Simulation summary

h-BN (space group P63/mmc, No. 194), external pressure of 2 GPa
functional: GFN1-xTB (tight binding)
theoretical band-gap energy: 4.03 eV
expt.: BN (hexagonal, P63/mmc) at ambient pressure: band gap 5.9 eV

trigonal gallium carbide (Ga2C) (space group P-3m1, No. 164)
functional: r2SCAN
formation energy: 0.54 eV atom⁻¹

MgHF (space group I212121)
functional: r2SCAN
cell volume per atom: 25.0 Å³ per atom

hexagonal Zr-Ir-Ga compound Zr3IrGa5 (space group P-62m, No. 189)
functional: PET-OMat-S (machine-learned potential)
C44: 88.92 GPa
Hill-averaged Poisson ratio: 0.274
polycrystalline longitudinal elastic wave velocity v_l: 4.885 km/s
polycrystalline transverse sound velocity: 2.725 km/s
θ_D from the mean sound velocity: 346.4 K

monoclinic K2MgGeSe3S (space group Cm, No. 8)
functional: PBEsol
cell volume per atom: 25.5 Å³ per atom

rhombohedral H3OCl (space group R3m, No. 160)
functional: rVV10
remark: without LO-TO splitting
highest Γ-point phonon frequency: 2842 cm^-1

monoclinic lanthanum indium selenide (LaInSe3) (space group P21/m, No. 11)
functional: PBEsol
polycrystalline transverse sound velocity: 1.442 km/s
θ_D from the mean sound velocity: 158.1 K

tetragonal Ca-Zr-Cu compound CaZrCu2 (space group P4/mmm, No. 123)
functional: HSEsol
near-Fermi-level density of states (DOS, window half-width ≈ 0.2 eV): 0.822 states/eV per atom

W2IrPt (space group Cmmm)
functional: PET-MAD-S 1.6 (machine-learned potential)
formation energy: -0.23 eV atom⁻¹

trigonal platinum palladium nickel silicide (PtPdNi2Si2) (space group P3m1, No. 156)
functional: r2SCAN
formation energy: -0.47 eV atom⁻¹

tetragonal Hf-Pd-Cu compound Hf4PdCu (space group P4/mmm, No. 123)
functional: HSE06
lowest q = 0 optical phonon frequency ν_opt (minus sign if imaginary): 51.28 cm^-1

orthorhombic W-Ru-Ag compound W2Ru3Ag3 (space group Amm2, No. 38)
functional: r2SCAN
EPC constant λ: 0.471
mean free path of electrons at 300 K: 3.188 nm